Computed values

HSE06 run on GaN, (Fe_Ga–In_Ga) defect complex, charge +1, spin 2, about Cs symmetry, nucleus: Ga with 4 N at 1.93 to 1.99 Å, 3.16 Å from the atom with the most spin, mean of 2 alike finished: ⁶⁹Ga quadrupolar coupling constant C_Q = 15.5 MHz, quadrupolar asymmetry parameter η_Q = 0.16, site spin magnetisation (Voronoi-cell integration) = 0.008 electrons, s-orbital spin population in the atom's PAW sphere = 0.003 electrons, p-projected spin magnetization within the atom's PAW sphere = 0.004 electrons
HSE06 run on β-Ga₂O₃, Sr_Ga, charge +2, spin 3/2, on the Ga site with 6 O at a mean 2.00 Å, about Cs symmetry, nucleus: Ga with 4 O at 1.81 to 1.87 Å, 3.89 Å from the atom with the most spin, mean of 2 alike (remark: a lower, rearranged state exists; a state with opposed spins is lower; the ground state is unsure; the sign means little, as η is near 1) finished: ⁶⁹Ga quadrupolar coupling constant C_Q = -31.0 MHz, quadrupolar asymmetry parameter η_Q = 0.93
PBEsol on HSE06 geometries run on monoclinic ZrO₂ in #14, (Ga_Zr–Ti_Zr) defect complex, charge 0, spin 1/2, about C1 symmetry, nucleus: Ga with 4 O at 1.90 to 1.99 Å, part of the defect, 2.61 Å from the atom with the most spin (remark: a lower, rearranged state exists) finished: ⁶⁹Ga quadrupolar coupling constant C_Q = 25.1 MHz, site spin magnetisation (Voronoi-cell integration) = -0.002 electrons
r2SCAN on HSE06 geometries run on monoclinic InGaZnO₄ in #10, (Ga_Zn–Li_Zn) defect complex, Ga and Zn ordered in rows, charge +1, spin 1/2, about C1 symmetry, nucleus: Ga with 4 O at 1.83 to 1.88 Å, 2.65 Å from the atom with the most spin finished: ⁶⁹Ga quadrupolar coupling constant C_Q = -8.47 MHz, site spin magnetisation (Voronoi-cell integration) = -0.005 electrons
DD-PBE0 on HSE06 geometries run on α-Al2O3 in R-3c, Ga on Al's site next to Ga on Al's site, charge +1, spin 1/2, about C1 symmetry, nucleus: Ga with 6 O at 1.87 to 2.15 Å, part of the defect, 2.15 Å from the atom with the most spin finished: ⁶⁹Ga quadrupolar coupling constant C_Q = 18.8 MHz, site spin magnetisation (Voronoi-cell integration) = -0.004 electrons